Computed values

HSE run on Si-I, Bi–S defect pair (BiSi–SSi), charge 0, spin 1/2, about Cs symmetry, nucleus: Si with 1 S at 2.33 Å and 3 Si at 2.33 to 2.35 Å, with the most spin, mean of 2 alike (remark: probably depends on the cell's size; the isotropic part lacks core polarization) finished: ²⁹Si principal hyperfine coupling constant (smallest in magnitude) = -19.5 MHz, middle principal silicon-29 HFC value by magnitude = -19.8 MHz, largest-magnitude principal component of A(²⁹Si) = -51.8 MHz